compound	space group	case	functional	remark	result
aqueous cleavage of the Si-C bond of Si(OH)F2-CH2SiH3 (a cluster model of SiC or SiCO) by water (helped by NH3)	-	3 additional explicit H₂O, etchant at 1 mol L⁻¹, associative reaction path	ωB97M-V/SMD//B3LYP-D4	this method missed its lab check	gas-phase ΔE_el part of the activation Gibbs energy at 25 °C 158.4 kJ mol⁻¹; implicit-solvent correction to the activation free energy at 25 °C -7.8 kJ mol⁻¹; zero-point correction to the Gibbs free energy barrier at 25 °C -12.3 kJ mol⁻¹; finite-temperature enthalpy correction to the Gibbs free energy barrier (without ZPVE) at 25 °C 0.4 kJ mol⁻¹; −TΔS contribution to ΔG‡ at 25 °C -1.9 kJ mol⁻¹
anatase (titania)	-	V_Ti, μ_tot(q = -1) = 1 μB, μ_tot(q = -2) = 0 μB, q = -2 in a metastable atomic configuration	HSE06 hybrid DFT	one charge is never the lowest (negative U)	mass-weighted lattice relaxation ΔQ between the -1 and -2 charge states 2.07 amu^½ Å; largest atomic displacement between the -1 and -2 charge states 0.17 Å
ordered Hf0.5Zr0.5O2	Pc, #7	W_Hf–Al_Zr, polar orthorhombic phase, Hf and Zr in alternate (001) planes, charge 0, spin 1/2, about C1 symmetry, nucleus: W with 7 O at 1.91 to 2.25 Å, part of the defect and with the most spin	HSE06 hybrid DFT	-	site spin magnetisation (Voronoi-cell integration) 0.753 electrons; s-projected spin magnetization within the atom's PAW sphere 0.040 electrons; net p-electron spin within the atom's projector augmented-wave sphere 0.004 electrons; atomic d spin population ρ_d (PAW sphere) 0.730 electrons
Si(100)-(2×1), with one H on each dimer atom, after adding 5.1 HF per nm²	-	one impact of a neutral 25 eV Ar atom, normal impact, aimed 0.1 Å from the top Si atom, perpendicular distances of the path 1.17 Å to H 1.0 Å above the top and 1.29 Å to H 0.5 Å above the top, slab temperature 0 K, depth zero at the host's highest atom, positive into the slab, negative above	r2SCAN molecular dynamics	one trajectory, not a mean	depth z of the projectile 1.2 fs into the simulation -3.77 Å; depth z of the projectile 7.1 fs into the simulation -3.13 Å; depth z of the projectile 13.1 fs into the simulation -2.48 Å; depth z of the projectile 19.1 fs into the simulation -1.86 Å; depth z of the projectile 25.9 fs into the simulation -1.30 Å; depth z of the projectile 27.2 fs into the simulation -1.23 Å